Computed values

Task: estimate the r2SCAN result for La2RuIrB2N2 (P-4m2).
Answer: imaginary dielectric function ε2 (interband only) at 0.5 eV 32, imaginary dielectric function ε2 (interband only) at 0.75 eV 24, imaginary dielectric function ε2 (interband only) at 1 eV 18, imaginary dielectric function ε2 (interband only) at 1.25 eV 13, imaginary dielectric function ε2 (interband only) at 1.5 eV 13 and imaginary dielectric function ε2 (interband only) at 2 eV 10